First-principles data

r2SCAN run on Fe3Ni3Ga2 in Pmmm, #47 finished: intraband plasma frequency = 2.42 eV, r.m.s. Fermi speed = 2.49 ×10⁵ m/s, figure of merit ρ0λ = 23.1 ×10⁻¹⁶ Ω m², min. plasma freq. = 2.12 eV, ħω_p (max) = 2.88 eV, ρ0λ along the best axis = 16.6 ×10⁻¹⁶ Ω m²
r2SCAN run on Ru9Zn7Sb8 in Fm-3m finished: intraband plasma frequency = 2.01 eV, r.m.s. Fermi speed = 2.80 ×10⁵ m/s, figure of merit ρ0λ = 38.8 ×10⁻¹⁶ Ω m²
r2SCAN run on RuRh4Pt5 in P4/mmm finished: intraband plasma frequency = 7.01 eV, r.m.s. Fermi speed = 4.27 ×10⁵ m/s, figure of merit ρ0λ = 4.76 ×10⁻¹⁶ Ω m², min. plasma freq. = 6.39 eV, ħω_p (max) = 7.30 eV, ρ0λ along the best axis = 4.26 ×10⁻¹⁶ Ω m²
r2SCAN run on VRh4Al5 in P4/mmm, #123 finished: intraband plasma frequency = 3.17 eV, r.m.s. Fermi speed = 4.06 ×10⁵ m/s, figure of merit ρ0λ = 22.0 ×10⁻¹⁶ Ω m², min. plasma freq. = 2.07 eV, ħω_p (max) = 3.60 eV, ρ0λ along the best axis = 16.5 ×10⁻¹⁶ Ω m²
r2SCAN run on TiMoB2 in Pmc21, #26 finished: intraband plasma frequency = 2.82 eV, r.m.s. Fermi speed = 4.45 ×10⁵ m/s, figure of merit ρ0λ = 29.5 ×10⁻¹⁶ Ω m², min. plasma freq. = 2.49 eV, ħω_p (max) = 3.13 eV, ρ0λ along the best axis = 23.5 ×10⁻¹⁶ Ω m²
r2SCAN run on Ta4RuC2 in Cmcm, #63 finished: intraband plasma frequency = 3.92 eV, r.m.s. Fermi speed = 4.36 ×10⁵ m/s, figure of merit ρ0λ = 14.9 ×10⁻¹⁶ Ω m², min. plasma freq. = 3.29 eV, ħω_p (max) = 4.37 eV, ρ0λ along the best axis = 12.5 ×10⁻¹⁶ Ω m²
r2SCAN run on ZnMnN in R3m, #160 finished: intraband plasma frequency = 3.23 eV, r.m.s. Fermi speed = 3.56 ×10⁵ m/s, figure of merit ρ0λ = 17.7 ×10⁻¹⁶ Ω m², min. plasma freq. = 2.10 eV, ħω_p (max) = 3.67 eV, ρ0λ along the best axis = 13.9 ×10⁻¹⁶ Ω m²
r2SCAN run on Zr6IrIn2 in P-62m, #189 finished: intraband plasma frequency = 3.36 eV, r.m.s. Fermi speed = 2.98 ×10⁵ m/s, figure of merit ρ0λ = 14.8 ×10⁻¹⁶ Ω m², min. plasma freq. = 2.07 eV, ħω_p (max) = 5.02 eV, ρ0λ along the best axis = 7.95 ×10⁻¹⁶ Ω m²
r2SCAN run on SrCa2Mg2 in P21/m, #11 finished: intraband plasma frequency = 3.77 eV, r.m.s. Fermi speed = 4.85 ×10⁵ m/s, figure of merit ρ0λ = 18.8 ×10⁻¹⁶ Ω m², min. plasma freq. = 3.48 eV, ħω_p (max) = 4.02 eV, ρ0λ along the best axis = 16.2 ×10⁻¹⁶ Ω m²
r2SCAN run on La5Zn4Ga in P4/mmm, #123 finished: intraband plasma frequency = 3.63 eV, r.m.s. Fermi speed = 3.77 ×10⁵ m/s, figure of merit ρ0λ = 16.9 ×10⁻¹⁶ Ω m², min. plasma freq. = 2.99 eV, ħω_p (max) = 3.91 eV, ρ0λ along the best axis = 14.4 ×10⁻¹⁶ Ω m²
r2SCAN run on ordered Ba0.75Sr0.25Ag in Pm, #6 finished: intraband plasma frequency = 2.58 eV, r.m.s. Fermi speed = 3.68 ×10⁵ m/s, figure of merit ρ0λ = 28.9 ×10⁻¹⁶ Ω m², min. plasma freq. = 2.34 eV, ħω_p (max) = 2.79 eV, ρ0λ along the best axis = 26.2 ×10⁻¹⁶ Ω m²
r2SCAN run on La2RhGe3 in P6/mmm, #191 finished: intraband plasma frequency = 2.67 eV, r.m.s. Fermi speed = 3.46 ×10⁵ m/s, figure of merit ρ0λ = 25.7 ×10⁻¹⁶ Ω m², min. plasma freq. = 2.40 eV, ħω_p (max) = 3.13 eV, ρ0λ along the best axis = 18.5 ×10⁻¹⁶ Ω m²